Formula & Symmetry & Method & Log moment slope with log volume & Hydrostatic bulk modulus [GPa] \\
\hline
CrW$_{4}$V$_{5}$ & P4/mmm, tetragonal & DFT (r2SCAN) & 7.38 & 222 \\
Ir$_{2}$Mn$_{2}$Ca$_{3}$O$_{12}$ & P1, triclinic & r2SCAN+U & 1.69 & 141 \\
Rh$_{4}$LaBa$_{2}$Sb$_{3}$ & P-4m2, tetragonal & DFT (r2SCAN) & 3.02 & 87.0 \\
SnGdO & P4/nmm, tetragonal & DFT (r2SCAN) & 0.02 & 75.3 \\
SnCo$_{2}$La$_{2}$ & C2/c, monoclinic & DFT (r2SCAN) & 1.76 & 58.1 \\
Mn3Rh4Zn & Pmmm & DFT (r2SCAN) & 0.46 & 182 \\
GaY$_{2}$Ge & P2$_{1}$/m, monoclinic & DFT (r2SCAN) & -1.55 & 79.5 \\
Pd$_{5}$NiTe & P4/mmm, tetragonal & DFT (r2SCAN) & 0.76 & 147 \\
Mn2S3 & R-3 & DFT (r2SCAN) & 0.32 & 48.2 \\
Ga$_{2}$IrCr & Fm-3m, cubic & DFT (r2SCAN) & 0.71 & 170 \\
Y3Au & Pnma & DFT (r2SCAN) & 2.03 & 51.2 \\
GaFeV$_{4}$C$_{2}$ & P-6m2, hexagonal & DFT (r2SCAN) & 1.72 & 183 \\
RhCa$_{8}$ & Fm-3m, cubic & DFT (r2SCAN) & -2.70 & 19.0 \\
Fe$_{2}$Cr$_{3}$Si$_{2}$ & R3m, rhombohedral & DFT (r2SCAN) & 4.13 & 157 \\
LaMnAl4 & Pmma & DFT (r2SCAN) & 1.67 & 72.7 \\
Be$_{2}$Mn & P6$_{3}$/mmc, hexagonal & DFT (r2SCAN) & 1.29 & 103 \\